Sn6Si5C in No. 8 by DFT (r2SCAN) -> atomic volume 25.0 Å3/atom
TiNbMoAl in No. 99 by PET-OMat-S (machine-learned potential) -> elastic tensor component C44 67.82 GPa, Poisson's ratio (Voigt–Reuss–Hill average) 0.307, longitudinal wave velocity of the polycrystalline aggregate 5.968 km s⁻¹, transverse acoustic velocity vT in polycrystalline form 3.147 km s⁻¹, Debye temperature (elastic) 410.4 K
La2OS2 in No. 72, Se substitutional on O (Se_O), sublattice concentration 1/6 by MACE-MPA-0 (machine-learned potential) -> substitution energy E_sub 5.01 eV
Ti3RhZn2 in No. 99, Hg substitutional on Zn (Hg_Zn) (next to 1 Rh, 9 Ti and 4 Zn), sublattice concentration 1/8 by SCAN+rVV10 (remark: doubtful: it includes the strain energy of another functional's geometry) -> substitution energy E_sub 0.18 eV
(11-20)-oriented LaIrCoO6 surface in No. 149, film 5.0 angstroms in thickness by r²SCAN+rVV10 (remark: doubtful: it includes the strain energy of another functional's geometry) -> E_surf 1.21 J m⁻²
(110)-oriented K2LaO6At surface in No. 225, film 6.1 angstroms in thickness by DFT (r2SCAN) -> E_surf 0.95 J m⁻²
HfZrAg in I4mm, (110) surface, 11.3 Å film by DFT (LDA) -> workfunction 3.96 eV
epsilon-indium(II) selenide, Cu substitutional on Se (Cu_Se) (site 1 of 2), sublattice concentration 1/16 by r²SCAN+rVV10 (remark: doubtful: the moment doesn't fit the electron count, so bands are partly filled on this k-mesh) -> total spin magnetic moment of the cell 0.778 μ_B, largest atomic spin magnetic moment 0.093 μ_B
SrLaRu2Si2 in P4mm, neutral Si vacancy (site 2 of 2), 24-atom cell by DFT (PBEsol) -> near-Fermi-level density of states (DOS, window half-width ≈ 0.4 eV) 0.643 states/eV per atom
CaMgNiGe2 in No. 119 by DFT (r2SCAN) -> near-Fermi-level density of states (DOS, window half-width ≈ 0.4 eV) 0.470 states/eV per atom
(001)-oriented CrAl12 surface in No. 204, film 11.2 angstroms in thickness by DFT (LDA) -> calculated band gap 0.00 eV
Sc4As3Te in No. 194, Pb substitutional on As (Pb_As) (site 1 of 2), sublattice concentration 1/18 by BEEF-vdW -> near-Fermi-level density of states (DOS, window half-width ≈ 0.4 eV) 0.316 states/eV per atom
(100)-oriented Hf2Sn surface in No. 140, film 13.6 angstroms in thickness by PET-OMAD-S (machine-learned potential) -> E_surf 2.02 J m⁻²
(11-20)-oriented BaPdSbO6 surface in No. 149, film 10.5 angstroms in thickness by BLYP -> valence band maximum below the vacuum level 6.50 eV
In3P2As in No. 5 by evGW0@r²SCAN -> calculated direct band gap 1.024 eV
β-trisilicon tetranitride by DFT (r2SCAN) -> calculated largest energy gap near the Fermi level 4.989 eV, calculated ε(lowest unoccupied) − ε(highest occupied) 4.989 eV; vs experiment: Si3N4 (amorphous): band gap 5.0 eV (298 K)
Sb4SeTe5 in Imm2, (100) surface, 6.5 Å film by hybrid DFT (HSE06) (remark: doubtful: it includes the strain energy of another functional's geometry) -> E_surf 0.14 J m⁻²
Cs2SO3 in No. 164 by SevenNet-l3i5 (machine-learned potential) -> atomic volume 24.3 Å3/atom
(101)-oriented V3Mo2Ru surface in No. 123, film 11.4 angstroms in thickness by hybrid DFT (HSE06) -> calculated band gap 0.00 eV
A15 Mo3Ge in No. 223, Zr substitutional on Mo (Zr_Mo), sublattice concentration 1/24 by PET-OMat-S (machine-learned potential) -> substitution energy E_sub -0.24 eV
(100)-oriented InGa2Al3P6 surface in No. 5, film 11.7 angstroms in thickness by r²SCAN+D4 (remark: doubtful: it includes the strain energy of another functional's geometry) -> E_surf 1.07 J m⁻²
Co3SiGe in Cm by DFT (PBEsol) -> atomic volume 11.8 Å3/atom
fergusonite LuNbO4 in C2/c, Ag substituting for Nb, 1 in 4 by DD-r²SCANH -> calculated ε(lowest unoccupied) − ε(highest occupied) 2.872 eV
(10-10)-oriented CaAg4ZnGa2 surface in No. 166, film 6.4 angstroms in thickness by hybrid DFT (HSE06) (remark: doubtful: it includes the strain energy of another functional's geometry) -> E_surf 0.77 J m⁻²
(110)-oriented Ni3Te2Se4 surface in No. 12, film 3.6 angstroms in thickness by HSEsol -> workfunction 4.83 eV
(010)-oriented Rb2Cd2OSe2 surface in No. 12, film 6.4 angstroms in thickness by DFT (r2SCAN) -> valence band maximum below the vacuum level 4.65 eV
Cu2InAlS4 in No. 121, Pb substitutional on Cu (Pb_Cu), sublattice concentration 1/8 by WC (remark: doubtful: it includes the strain energy of another functional's geometry) -> substitution energy E_sub 1.92 eV
MoWFe6Si4 in No. 139 by SevenNet-l3i5 (machine-learned potential) -> atomic volume 11.8 Å3/atom
LaCuZr2N4 in No. 11, Pb substitutional on Cu (Pb_Cu), sublattice concentration 1/4 by DFT (r2SCAN) (remark: doubtful) -> substitution energy E_sub 4.21 eV
TiVMoCo in P4mm, (110) surface, 8.5 Å film by optB86b-vdW -> near-Fermi-level density of states (DOS, window half-width ≈ 0.2 eV) 1.158 states/eV per atom
(11-20)-oriented HfTiAsP surface in No. 164, film 9.0 angstroms in thickness by hybrid DFT (HSE06) -> near-Fermi-level density of states (DOS, window half-width ≈ 0.2 eV) 0.344 states/eV per atom
Sc8Ir2Cu3AuIn2 in No. 6 by HISS+SOC -> near-Fermi-level density of states (DOS, window half-width ≈ 0.4 eV) 0.429 states/eV per atom